First-principles data

HSE06 run on wurtzite GaN (space group P63mc), Mn on Ga's site next to Zn on Ga's site, charge +1, spin 1, about Cs symmetry, nucleus: Ga with 4 N at 1.92 to 2.02 Å, 3.19 Å from the atom with the most spin, mean of 2 alike (remark: the isotropic part lacks core polarization) finished: ⁶⁹Ga A-tensor eigenvalue of least magnitude = 26.9 MHz, ⁶⁹Ga principal hyperfine coupling constant (second largest in magnitude) = 27.1 MHz, ⁶⁹Ga principal hyperfine coupling constant (largest in magnitude) = 32.9 MHz
HSE06 run on monoclinic gallium sesquioxide, complex of a C-for-O substitution and a Cl-for-O substitution, charge 0, spin 1/2, on the O site with 3 Ga at a mean 1.91 Å and the O site with 4 Ga at a mean 2.01 Å, about Cs symmetry, nucleus: Ga with 5 O at 1.91 to 2.09 Å and 1 C at 2.19 Å, 2.19 Å from the atom with the most spin (remark: this charge is never the stable one; the isotropic part lacks core polarization) finished: ⁶⁹Ga A-tensor eigenvalue of least magnitude = 327 MHz, ⁶⁹Ga principal hyperfine coupling constant (second largest in magnitude) = 330 MHz, ⁶⁹Ga principal hyperfine coupling constant (largest in magnitude) = 433 MHz